Simulation summary

crystal & space group & case & theory & remark & surface formation energy [J m⁻²] \\
\hline
Ho$_6$TlGa$_2$ (2 1 1) surface & No. 71 & - & r²SCAN & - & 1.24 \\
KNa2CuO2 & I4mm & (112) surface & r²SCAN & may be polar & 0.60 \\
Y$_3$Pt$_2$Ga$_9$ (1 3 0) surface & No. 71 & - & r²SCAN & - & 1.12 \\
Y$_2$AuGe (0 0 1) surface & No. 38 & - & r²SCAN & - & 0.94 \\